[r²SCAN] Cs₂SnGe₃O₉ in P6₃/m, #176, (101̄0) face: IP = 5.69 eV
[r2SCAN with the gap of HSE06, with independent particles] CuAlSeS in I2₁2₁2₁, #24: k_film(193 nm) = 0.94, optical constant n of the film at a wavelength of 193 nm = 2.55
[r²SCAN] Dy3Co2Ga9 in Immm: second-largest principal plasma energy ħω_p as a fraction of the largest = 0.68, flat-surface solar absorptance = 43 %, light transmittance τv of a layer of thickness 10 nm under daylight illumination = 17 %, plasmonic figure of merit −ε′/ε″ at 800 nm = 0.00, reflectivity at 800 nm = 56 %, difference in reflectivity between polarization directions at a wavelength of 800 nm = 7 points
[r²SCAN] Rb4NaTa5O15 in Pm, (011) surface: surface energy per unit area = 0.92 J/m2